DFT results

[DFT (PBEsol)] BaFeSeO6 [P312], on the lattice of BaFeTeO6 (remark: without LO-TO splitting): top zone-centre optical mode = 673 cm⁻¹
[HSE06 hybrid DFT] Ga1 In1 Lu3 N5 [#44]: cell volume per atom = 12.5 Å³ per atom
[r2SCAN meta-GGA] Rb2SrCdCl6 [Fm-3m], on the lattice of Cs2SrCdCl6 (remark: without LO-TO splitting): top zone-centre optical mode = 284 cm⁻¹
[DD-RSH-CAM] Cd1 Ge1 Se4 Zn1 [#82]: computed E_g (direct) = 2.145 eV
[DFT (PBEsol)] Rb2TiBr4Cl2 [I4/mmm] (remark: doubtful): harmonic average of the effective mass of holes over crystal directions = 1.010 m_e
[r2SCAN meta-GGA] Ba1 O3 Sn1 [#167], at the lattice parameters of PbSnO3: static ε_r = 16.0; vs measured: unstrained Ba1 O3 Sn1 (Pm-3m): static permittivity 18 (298 K, at 2.5 MHz)
[PET-OMat-S (machine-learned potential)] C4 Mo1 Nb2 W1 [#8]: minimum optical phonon frequency ω_min at the Γ point (imaginary modes negative) = 151.2 cm⁻¹
[DFT (PBEsol)] Sn1 Ti3 [#59]: cell volume per atom = 17.4 Å³ per atom